{"formula": "InAlP₂", "sg": "P3m1", "xc": "RPBE", "calculated Eg^dir [eV]": 1.455, "observed": "Al0.5In0.5P (alloy, F-43m): smallest direct gap 2.61 eV (film, 6e+17 carriers per cm³, p-type cladding layer in laser structure, photoreflectance)"}
{"formula": "Nb₆SnPb", "sg": "Pm3̄", "xc": "PET-MAD-S 1.6 (machine-learned potential)", "K0 [GPa]": 139}